First-principles data

With the study of adsorption in HSE06 (starting from r2SCAN's structures), we obtain for the (111) facet of L12 AuCu₃ a DFT-HSE06 adsorption energy of atomic sulfur of -0.91 eV.
With the study of adsorption in HSE06 (starting from r2SCAN's structures), we obtain for the (001) facet of Pt₈Ge₅As₃Se₈ (space group P1, triclinic) a DFT-HSE06 adsorption energy of atomic sulfur of -0.26 eV.
With the study of adsorption in HSE06 (starting from r2SCAN's structures), we obtain for the (010) facet of Y₂S₃ (space group Fddd, orthorhombic) a DFT-HSE06 adsorption energy of atomic sulfur of 0.07 eV.
With the study of adsorption in HSE06 (starting from r2SCAN's structures), we obtain for the (010) facet of Sc₂S₃ (space group Fddd, orthorhombic) a DFT-HSE06 adsorption energy of atomic sulfur of 0.24 eV.